Calculations on SnZnO3 in Amm2 (lattice fixed to that of ZnGeO3) with DFT (PBEsol) yield a softest optical mode frequency at q = 0 (negative if unstable) of -161.0 cm⁻¹. With DFT (PBEsol), we obtain for IrCoLaGe2 in I-4m2 a softest optical mode frequency at q = 0 (negative if unstable) of 111.7 cm⁻¹, a phonon-limited basal-plane resistivity at room temperature of 33.05 μΩ-cm, a ρph(300 K) along c of 10.30 μΩ-cm, an electron-phonon coupling constant λ of 0.228 and an electron mean free path λ (300 K) of 9.380 nm. With PET-OMat-S (machine-learned potential), we obtain for MgAg2SnS4 in P-42m a softest optical mode frequency at q = 0 (negative if unstable) of 25.78 cm⁻¹. With PET-MAD-S 1.6 (machine-learned potential), we obtain for Hg3CdSe4 in R3m (at 0.5 GPa) a softest optical mode frequency at q = 0 (negative if unstable) of 17.73 cm⁻¹.